Simulation summary

Q: What does r²SCAN+rVV10 give for I-covered InP(110) at a coverage of 4.1 I atoms/nm², starting from the clean surface (1.47 nm² slab cell) (remark: a rebuilt layer, which a real surface needn't reach; from a provisional projection)?
A: The mean ICOHP of the intact back bonds to P before the modification (surface In bonded to 1 I of the added atoms) is -4.62 eV and the mean ICOHP of the intact back bonds to P after the modification (surface In bonded to 1 I of the added atoms) is -4.22 eV.